- MgZnO2, (001) surface slab, around 9 Å thick, {100} surface in the parent cubic setting, substitutional Sn on the outermost Zn sites: LDA (VWN) calculated E_g 1.85 eV
- HfPtS4 (P2/m), two-dimensional (2D) nanosheet, 2 ML: DFT (PBEsol) (remark: doubtful: the cells may differ in a second way, such as a distortion that only some of them made, so their differences needn't come from the stated change) m_h* (harmonic average over directions) 0.599 m_e
- YTaO4 (P21/c), (010) surface, 9.9 Å film: DFT (PBEsol) mean nearest-neighbor separation 1.954 Å, slab thickness between the outermost nuclei 9.510 Å, shortest interatomic distance 1.851 Å
- FeSi-type MnSi, (0 0 1) facet, t_film = 6.8 Å: DFT (PBE) E_surf 2.05 J/m²
- SnGe4C (P3m1), (11-20) facet, t_film = 3.9 Å: PW91 (remark: doubtful: it includes the strain energy of another functional's geometry) E_surf 0.29 J/m²
- NiFe (C2/m), (0 0 1) facet, t_film = 4.3 Å: MACE-MPA-0 (machine-learned potential) E_surf 2.27 J/m²
- PtInGa (F-43m), neutral Pt-on-In antisite, 24-atom cell: DFT (PBEsol) average outward breathing displacement of the defect's nearest neighbours -0.039 Å, maximum host-atom displacement Δr_max 0.054 Å
- cubic AlP: DFT (PBEsol) formation energy -0.58 eV per atom; vs experiment: formation enthalpy = -166.5 kJ/mol (single crystal, 298 K)